r2SCAN run on TaN (P-6m2), S migration by the interstitial mechanism, at rest S takes a site of N and pushes that atom out, at the highest saddle for diffusion in three dimensions, S next to 3 Ta and 6 N finished: d_min(S-Ta) = 2.08 Å, d_min(S-N) = 2.42 Å, distance from S to the nearest ideal Ta lattice site = 1.70 Å, jump length λ of the sulfur atom = 2.21 Å